Computed values

Task: estimate the DFT (r2SCAN) result for diffusion of interstitial gold in tetragonal Ta4N5 (No. 87).
Answer: Bader charge on Au in the most stable configuration 0.23 e, magnetic moment of Au in the lowest-energy state 0 Bohr magnetons, defect-induced volume change upon relaxation, lowest-energy state 12.1 Å³ and d_min(Au-N) in the lowest-energy configuration 2.09 angstrom

Task: estimate the DFT (r2SCAN) result for the point defect Au_{Ir} in tetragonal iridium oxide (IrO2) (No. 136).
Answer: partial charge on gold from Bader analysis 1.45 e, Au site moment, m(Au) 0.38 Bohr magnetons, Ω_rel 4.5 Å³ and shortest Au-O interatomic distance 1.99 angstrom